First-principles data

AlBN2 (space group P3m1), +6.75% shear strain between [11-20] and [1-100]; HSE06+BSE; refractive index at 589 nm including excitonic effects: 2.298
NiCu4 (space group I4/m), -1.2% equibiaxial strain in (001); PBEsol; lowest ω_opt(Γ) (< 0 if imaginary): 174.9 cm^-1
W2VSi2C5 (space group P3m1); optB88-vdW; density of states within about 0.2 eV of the Fermi energy: 0.380 states/eV per atom
Hf2CSe (space group R3m); MACE-MPA-0 (machine-learned potential); V/N: 15.9 Å^3/atom
Au5Ag (space group P-62m); PET-MAD-S 1.6 (machine-learned potential); V/N: 17.8 Å^3/atom
Ti4Ta4CrMo (space group P-1), -2.4% equibiaxial strain in (001); PET-MAD-S 1.6 (machine-learned potential); V/N: 16.3 Å^3/atom
Mg4Pt3AuAlGa (space group P1); OFR2; density of states within about 0.4 eV of the Fermi energy: 0.313 states/eV per atom
ordered Hg0.8Cd0.2Se0.4Te0.6 (space group Imm2); r2SCAN; formation energy from the elements: -0.30 eV atom⁻¹
SrO4 (space group C2/c); PBEsol; density of states within about 0.4 eV of the Fermi energy: 0.934 states/eV per atom; modulus of rigidity (Hill average): 22.39 GPa; Young's modulus E in the Hill approximation: 60.30 GPa; maximum zone-centre vibrational frequency of the computational cell: 1209 cm^-1; ν_VRH: 0.346; isotropic aggregate VP: 4.789 km/s
AgCuIn2Se4 (space group I-4), under 4 GPa pressure; PBEsol (remark: without LO-TO splitting); top zone-centre optical mode: 232 cm^-1
Ca3Zn2Ga (space group P4/mmm), +0.5% equibiaxial strain in (100); r2SCAN; lowest ω_opt(Γ) (< 0 if imaginary): 83.92 cm^-1
HgAl2 (space group Fm-3m), same cell size and shape as AuAl2; vdW-DF; calculated Eg: 0.00 eV